Calculations on CsK3(10-13) in P63/mmc with r²SCAN+rVV10 yield a WF of 2.27 eV.
Calculations on Hf5Sn3B(0001) in P63/mcm with r²SCAN yield a WF of 3.49 eV.
With r²SCAN, we obtain for the (105) surface of LaFe2Ge2 in I4/mmm a WF of 3.51 eV.
Calculations on Fe5CoGa2(010) in Pbam with r²SCAN yield a WF of 4.31 eV.
Calculations on ZrTiAl(11-20) in P63/mmc with r²SCAN yield a WF of 4.32 eV.
Calculations on Pu2Tl3(105) in I4/mmm with r²SCAN yield a WF of 3.49 eV.
Calculations on the (105) surface of TaV2W2Si10 in I4/mmm with r²SCAN yield a WF of 5.01 eV.
Calculations on RhIr4(121) in I4/m with r²SCAN yield a WF of 5.46 eV.